| Crystal | Case | Functional | Remark | Result |
|---|---|---|---|---|
| amorphous InGaZnO4 quenched at 270 K/ps | O atom (neighbours Ga at 1.87 Å (which has 4 O), In at 2.15 Å (4 O), In at 2.21 Å (6 O), In at 2.54 Å (6 O); 3.45 Å from the defect) at an O vacancy holding one H (charge 0; as H on metal; the missing O was bonded to 1 In, 1 Ga and 2 Zn; nearest metals Ga at 1.8 Å, Zn at 1.9 Å, Zn at 2.2 Å, In at 2.4 Å and Zn at 3.4 Å) | DFT-r2SCAN | a learned potential made the glass; it may ionize in a larger cell; this form is never the stable one in HSE06 | s-orbital spin population in the atom's PAW sphere 0.007 electrons; p spin population ρp inside the atom's PAW sphere 0.040 electrons |
| amorphous Ga-Zn oxide (Ga:Zn = 5:1) | Ga atom (neighbours O at 1.85, 1.92, 1.92, 1.94 and 2.02 Å; nearest metal Ga at 2.88 Å; 4.95 Å from the defect) at an O vacancy with one H 2.3 Å away (charge 0; as H on metal; the missing O was bonded to 3 Ga; the metals nearest to the vacant site are Ga at 1.8 Å, Ga at 2.0 Å, Ga at 2.2 Å, Ga at 3.1 Å and Zn at 3.4 Å) | HSE06 on r2SCAN geometries | a learned potential made the glass; this form is never the stable one in HSE06 | s-orbital spin population in the atom's PAW sphere 0.003 electrons; p spin population ρp inside the atom's PAW sphere 0.002 electrons; on-site d spin population (PAW sphere) 0.001 electrons |
| amorphous InGaZnO_x (In/Ga/Zn molar ratio 2/1/2) | O atom (neighbours In at 2.12 Å (which has 5 O), In at 2.13 Å (5 O), In at 2.27 Å (4 O); 4.45 Å from the defect) at an O vacancy holding one H (charge 0; as H on metal; the missing O was bonded to 1 In and 3 Zn; nearest metals Zn at 1.8 Å, Zn at 2.3 Å, Zn at 2.3 Å, In at 3.1 Å and Zn at 3.6 Å) | DFT-r2SCAN | a learned potential made the glass; this form is never the stable one in HSE06 | s-orbital spin population in the atom's PAW sphere 0.007 electrons; p spin population ρp inside the atom's PAW sphere 0.067 electrons |
| amorphous In-Zn oxide (In:Zn = 1:2) | O atom (neighbours Zn at 1.89 Å (which has 4 O), Zn at 1.96 Å (3 O), Zn at 1.99 Å (4 O), In at 2.44 Å (6 O); 3.7 Å from the defect) at an O vacancy holding one H (charge 0; as H on metal; the missing O was bonded to 1 In and 3 Zn; nearest metals Zn at 2.0 Å, Zn at 2.3 Å, Zn at 2.3 Å, In at 2.4 Å and Zn at 2.7 Å) | LAK on r2SCAN geometries | a learned potential made the glass; it may ionize in a larger cell; this form is never the stable one in HSE06 | s-orbital spin population in the atom's PAW sphere 0.008 electrons; p spin population ρp inside the atom's PAW sphere 0.076 electrons |
| a-GaZnO (Ga:Zn = 1:2) | Zn atom (neighbours O at 1.92, 2.01 and 2.03 Å; nearest metal Zn at 2.80 Å; 1.88 Å from the defect) at an O vacancy with one H 2.9 Å away (charge 0; as H on metal; the missing O was bonded to 1 Ga and 3 Zn; the metals nearest to the vacant site are Zn at 1.7 Å, Zn at 1.9 Å, Ga at 3.4 Å, Zn at 3.4 Å and Ga at 3.6 Å) | DFT-r2SCAN | a learned potential made the glass; this form is never the stable one in HSE06 | s-orbital spin population in the atom's PAW sphere 0.066 electrons; p spin population ρp inside the atom's PAW sphere 0.051 electrons; on-site d spin population (PAW sphere) -0.003 electrons |
| a-GaZnO (Ga:Zn = 2:1) | O atom (neighbours Ga at 1.80 Å (which has 4 O), Ga at 1.85 Å (4 O), Zn at 1.97 Å (4 O); 2.37 Å from the defect) at an O vacancy (charge +1; the missing O was bonded to 2 Ga and 1 Zn; nearest metals Ga at 1.7 Å, Zn at 2.3 Å, Ga at 3.1 Å, Ga at 3.3 Å and Ga at 3.4 Å) | HSE06 on r2SCAN geometries | a learned potential made the glass; it may ionize in a larger cell; this form is never the stable one in HSE06 | s-orbital spin population in the atom's PAW sphere 0.011 electrons; p spin population ρp inside the atom's PAW sphere 0.054 electrons |
| amorphous InGaZnO_x (In/Ga/Zn molar ratio 2/3/1) | Ga atom (neighbours O at 1.87, 1.87 and 1.99 Å; nearest metal Ga at 2.82 Å; 1.98 Å from the defect) with the most spin in its sphere at an O vacancy holding one H (charge 0; as H on metal; the missing O was bonded to 2 In and 2 Ga; nearest metals Ga at 2.0 Å, Ga at 2.0 Å, In at 2.5 Å, In at 2.5 Å and In at 3.5 Å) | DFT-r2SCAN | a learned potential made the glass; this form is never the stable one in HSE06 | s-orbital spin population in the atom's PAW sphere 0.161 electrons; p spin population ρp inside the atom's PAW sphere 0.128 electrons; on-site d spin population (PAW sphere) 0.000 electrons |